{"formula": "Mg2Zn5Se2Te5", "sg": "#160", "xc": "PBEsol", "ΔHf [eV atom⁻¹]": -0.59}
{"formula": "Nb11W", "sg": "#71", "xc": "HSE06", "remark": "doubtful: it includes the strain energy of another functional's geometry", "ΔHf [eV atom⁻¹]": 0.00}
{"formula": "BaAu2HfTe4", "sg": "#23", "xc": "PBEsol", "ΔHf [eV atom⁻¹]": -0.63}
{"formula": "ordered Hf0.5Ti0.5WSi2", "sg": "#47", "xc": "PBEsol", "ΔHf [eV atom⁻¹]": -0.25}
{"formula": "HfCrPd6", "sg": "#123", "xc": "r2SCAN-L", "ΔHf [eV atom⁻¹]": -0.46}
{"formula": "Ag6ZnGa", "sg": "P-6m2", "xc": "PET-OMAD-S (machine-learned potential)", "ΔHf [eV atom⁻¹]": -0.04}
{"formula": "Hf3Pt", "sg": "#63", "xc": "BEEF-vdW", "remark": "doubtful: it includes the strain energy of another functional's geometry", "ΔHf [eV atom⁻¹]": -0.51}
{"formula": "Ga2AlN2P", "sg": "#156", "xc": "rMS-RPBEl", "ΔHf [eV atom⁻¹]": -0.34}